Calculated properties

[HSE] TiSb₃(PO₄)₆ in R3, no. 146: size of the largest magnetic moment inside any antimony atomic sphere = 0.20 μ_B
[r²SCAN] MgCuAg₂ in Fm3̄m, no. 225: avg. Bader charge (Mg) = 1.59 e, avg. Bader charge (Cu) = -0.11 e, avg. Bader charge (Ag) = -0.74 e
[r2SCAN with spin–orbit coupling] C12H9Cl2N3O4 in P-1: VB spin splitting = 0.00 meV, α (VB spin splitting) = 0.00 eV Å, spin splitting of the conduction band = 0.00 meV, conduction-band spin-splitting coefficient α = 0.00 eV Å
[r2SCAN+U] Mn5VO8 in C2/m: saturation magnetic polarisation Js = 0.29 T